Computed values

Task: estimate the PBE0 result for Cs3VMo2(SO4)6 (space group #147).
Answer: calculated band gap with spin-orbit coupling 3.00 eV, density 3.48 g/cm³ and energy above competing phases 1 meV/atom

Task: estimate the HSE result for Zn15SnTe16 (space group #217).
Answer: calculated band gap with spin-orbit coupling 1.24 eV

Task: estimate the HSE result for ScGa15N16 (space group I-43m).
Answer: calculated band gap with spin-orbit coupling 3.16 eV

Q: What does HSE give for Al4Ge3Sb4SiO24 (space group Pmm2)?
A: The calculated band gap with spin-orbit coupling is 4.14 eV.

Q: What does HSE give for NiIn16Sn16O55 (space group #215)?
A: The calculated band gap with spin-orbit coupling is 1.73 eV.

Q: What does HSEsol give for Ti16Ge8O47Se (space group #1)?
A: The calculated band gap with spin-orbit coupling is 3.87 eV, the density is 2.62 g/cm³ and the energy above competing phases is 132 meV/atom.

Task: estimate the r2SCANh result for TlSb31O48 (space group #1).
Answer: calculated band gap with spin-orbit coupling 2.04 eV, density 5.76 g/cm³ and energy above competing phases 41 meV/atom

Task: estimate the HSE result for Mg63Zn8GeN48 (space group #143).
Answer: calculated band gap with spin-orbit coupling 0.74 eV

Task: estimate the r2SCANh result for Y7Al16SbN24 (space group #6).
Answer: calculated band gap with spin-orbit coupling 2.31 eV, density 4.22 g/cm³ and energy above competing phases 142 meV/atom

Q: What does r2SCANh give for Zn7Be15Ga2Te24 (space group #1)?
A: The calculated band gap with spin-orbit coupling is 1.55 eV, the density is 5.28 g/cm³ and the energy above competing phases is 60 meV/atom.

Task: estimate the HSE result for Cd2Be3Se4S (space group #1).
Answer: calculated band gap with spin-orbit coupling 3.16 eV

Task: estimate the HSE result for LuAgCu3In3Si4S16 (space group #81).
Answer: calculated band gap with spin-orbit coupling 2.81 eV

Task: estimate the HSEsol result for Cs16Ag7Bi8InBr48 (space group #225).
Answer: calculated band gap with spin-orbit coupling 0.94 eV, density 4.94 g/cm³ and energy above competing phases 14 meV/atom

Task: estimate the HSEsol result for Ag14In6Ga7IrO28 (space group #147).
Answer: calculated band gap with spin-orbit coupling 0.94 eV, density 7.67 g/cm³ and energy above competing phases 53 meV/atom

Q: What does r2SCANh give for In2Ga13RhO24 (space group #1)?
A: The calculated band gap with spin-orbit coupling is 2.70 eV, the density is 6.19 g/cm³ and the energy above competing phases is 8 meV/atom.

Q: What does HSE give for Pb2Hf2Ge11O30 (space group #12)?
A: The calculated band gap with spin-orbit coupling is 2.69 eV.

Task: estimate the r2SCANh result for TlSr16Bi8Sc6RhO48 (space group #2).
Answer: calculated band gap with spin-orbit coupling 1.86 eV, density 6.68 g/cm³ and energy above competing phases 7 meV/atom

Q: What does HSE06+D3 give for PbCd7Cl12F6 (space group P312)?
A: The calculated band gap with spin-orbit coupling is 3.17 eV, the density is 4.59 g/cm³ and the energy above competing phases is 33 meV/atom.

Q: What does HSE give for ReSb5O12(SO4)4 (space group #1)?
A: The calculated band gap with spin-orbit coupling is 2.80 eV.

Q: What does r2SCANh give for Pb7CuTi15NbO40 (space group Cm)?
A: The calculated band gap with spin-orbit coupling is 2.57 eV, the density is 5.61 g/cm³ and the energy above competing phases is 61 meV/atom.

Task: estimate the HSE result for K2BaGe4B14N14 (space group #1).
Answer: calculated band gap with spin-orbit coupling 1.63 eV

Q: What does r2SCANh give for Ag31Au(SO4)8Te8 (space group #146)?
A: The calculated band gap with spin-orbit coupling is 1.59 eV, the density is 6.62 g/cm³ and the energy above competing phases is 11 meV/atom.

Q: What does HSE give for ZnIn2(P2S6)2 (space group #3)?
A: The calculated band gap with spin-orbit coupling is 2.61 eV.

Q: What does HSE give for PbLu5Y6O18 (space group #1)?
A: The calculated band gap with spin-orbit coupling is 2.25 eV.